[r2SCAN+rVV10] In2PSb in Pmc21: calculated lowest direct bandgap = 0.194 eV
[B1WC] C13H6F3I2N in P212121, P = 2 GPa: calculated lowest direct bandgap = 3.023 eV
[HSE06] SiC in P3m1: calculated lowest direct bandgap = 3.860 eV, hole effective mass (harmonic mean over directions) = 0.533 mₑ; vs lab value: SiC (3C, F-43m): smallest direct gap = 6.0 eV (298 K); SiC (6H, P63mc): hole mass = 1 m_e (single overall value)
[AM05] Ta2NbSbO10 in Pm, ε_biax = +4.5% in the (010) plane: calculated lowest direct bandgap = 2.062 eV